{"compound": "hexagonal SnGe", "space_group": "P6_3mc", "method": "GFN1-xTB (tight binding)", "energy relative to the P2 structure [meV/atom]": 143.3}